crystal  space group  system  functional  remark  result  experimental value
HfSn$_3$S$_2$Se$_6$  Pm  arsenic incorporated on the sulfur sublattice (next to 1 Hf and 2 Sn), 1 out of 4  r2SCAN+D3(BJ)  -  lattice constant a 6.543 Å; lattice constant b 3.767 Å; lattice constant c 12.43 Å; mean distance from the doped site to its 3 nearest neighbours 2.740 Å; change in volume per atom 0.389 %  -
Rb$_2$InBiBr$_4$Cl$_2$  P1  -  PBEsol+D3  doubtful: it includes the strain energy of another functional's geometry  energy of mixing from Rb2InBiCl6 and Rb2InBiBr6 in the R3 structure -1.790 meV/atom  -
Sr2PtNSb  P4/mmm  Y substituting for Sr, 1 in 12  r²SCAN  -  lattice constant a 5.648 Å; lattice constant c 3.785 Å; mean distance from the doped site to its 2 nearest neighbours 2.575 Å; change in volume per atom -1.905 %  -
Mg$_6$MnGa$_2$ (10$\bar{1}$0) surface  P$\bar{6}$2m  13.9 Å thick film  r²SCAN  not the ground state  surface energy 0.75 J/m2  -
GaSi$_2$GeC$_3$N  Pm  -  LDA  -  formation energy -0.26 eV/atom  -
VSn$_2$ (0001) surface  P6$_2$22  9.7 Å thick film  HSE06  -  net magnetic moment 0.80 μB/atom  -
V$_2$Nb$_3$Ta$_2$C$_7$  R3m  -  optB88-vdW  -  density of states within about 0.4 eV of the Fermi level 0.440 states/eV per atom  -
ordered Ga$_{0.5}$Al$_{0.5}$As  Pm  neutral arsenic self-interstitial, 48-atom supercell  GGA-PBEsol  doubtful: the moment doesn't fit the electron count, so bands are partly filled on this k-mesh  net spin moment of the cell 0.868 μB; largest spin moment on one atom 0.139 μB  -
HfPd$_2$Au$_6$  -  (100)-oriented film, ca. 12 Å thick, in the ordered crystal's own setting, outermost Au sites occupied by Hg  r²SCAN  doubtful  work function 4.31 eV  -
BaIrGa$_2$ (10$\bar{1}$0) surface  P6$_3$/mmc  3.7 Å thick film  r²SCAN  -  surface energy 1.04 J/m2  -
Ca$_2$TiO$_4$  Fddd  -  r²SCAN  -  theoretical widest gap near the Fermi level 4.210 eV; theoretical gap between filled and empty levels 4.210 eV  -
TeS  P2$_1$2$_1$2$_1$  neutral sulfur-on-tellurium antisite defect (site 2 of 2), 32-atom supercell  rVV10  -  theoretical widest gap near the Fermi level 0.677 eV; theoretical gap between filled and empty levels 0.677 eV  -
Ti4Ru2NiPtBi4  I-4  -  MACE-MPA-0 (machine-learned potential)  -  shear modulus (Hill average) 27.45 GPa; Young's modulus (Hill average) 76.47 GPa; highest zone-centre vibration of the computed cell 216.3 cm⁻¹; energy of mixing from Ti2RuNiBi2 and Ti2RuPtBi2 in the I-42d structure -2.346 meV/atom; Poisson's ratio (Hill average) 0.393; longitudinal speed of sound in a polycrystal 3.927 km/s  -
Co$_2$Ga$_3$Sn  Fmm2  -  BEEF-vdW  -  volume 16.0 Å³/atom  -
Mg$_2$Ir$_5$B$_2$As  P4/mbm  gallium incorporated on the boron sublattice, 1 out of 12  MS-B86bl  doubtful  substitution energy 1.60 eV  -
PtPdIn  C2/m  -  GGA-PBEsol  -  volume 16.3 Å³/atom  -
Sc$_2$MnAlC  C2/m  -  PET-OMat-S (machine-learned potential)  -  volume 15.4 Å³/atom  -
Ca$_3$Pd$_2$  P4/mbm  neutral calcium monovacancy (4-fold site), 30-atom supercell  r2SCAN+D3(BJ)-ATM  -  density of states within about 0.4 eV of the Fermi level 0.437 states/eV per atom  -
MnBi$_2$FeO$_6$  R$\bar{3}$  -  LAK  -  net magnetic moment 0.73 μB/atom  -
Ga$_2$Al$_5$N$_7$  Imm2  carbon incorporated on the nitrogen sublattice (site 2 of 4), 14.3% C doping  r²SCAN  -  theoretical widest gap near the Fermi level 1.925 eV; theoretical gap between filled and empty levels 0.000 eV  -
MnFePtNi$_9$  Amm2  -  GGA-PBEsol  -  formation energy -0.06 eV/atom  -
Sn$_6$AsTe$_3$S$_2$ (0 1 0) surface  C2/m  19.1 Å thick film  HSE06  doubtful: it includes the strain energy of another functional's geometry  surface energy 0.16 J/m2  -
Sc$_3$CuZn$_3$Si$_2$ (10$\bar{1}$0) surface  P$\bar{6}$2m  22.1 Å thick film  r²SCAN  -  surface energy 1.72 J/m2  -
orthorhombic ordered RuCl₂.₅I₀.₅  Amm2  neutral chlorine vacancy (V(Cl)) (site 3 of 3), 32-atom supercell, referenced to the pure elements  r2SCAN+rVV10  -  formation energy 2.66 eV  -
V$_6$Mo$_2$Mn (0 1 0) surface  C2/m  4.3 Å thick film  r²SCAN  -  density of states within about 0.2 eV of the Fermi level 1.504 states/eV per atom  -
GaAl$_4$PAs$_4$ (0 1 0) surface  Cm  4.0 Å thick film  r²SCAN  -  surface energy 0.69 J/m2  -
SrO (strontia)  P6$_3$/mmc  (10$\bar{1}$1) face, 11.9 Å thick film  r2SCAN+SOC  -  electron affinity 2.40 eV  SrO (Fm-3m): electron affinity = 1 eV
Sr$_3$Au$_2$SnPb$_3$  Cm  -  GGA-PBEsol  -  theoretical band gap 0.00 eV  -
Mg3SnSe4  I-42m  (100) surface, 12.3 Å film  r²SCAN  -  electron affinity 5.26 eV  -
MoSeTe  Pnnm  -  rVV10  -  hole mass (harmonic mean over directions) 1.243 m_e; shear modulus (Hill average) 27.15 GPa; Young's modulus (Hill average) 67.46 GPa; Poisson's ratio (Hill average) 0.243  -
Ba6PtAu2Zn  R3  neutral Au vacancy (next to 6 Ba and 1 Pt), 30-atom cell, from the pure elements  r²SCAN  -  formation energy 1.42 eV  -
Sc$_5$Te$_3$  P$\bar{3}$1m  lutetium incorporated on the scandium sublattice (5-fold site), 1 out of 30  r²SCAN  -  lattice constant a 8.519 Å; lattice constant c 5.792 Å; mean distance from the doped site to its 5 nearest neighbours 3.056 Å; change in volume per atom 0.292 %  -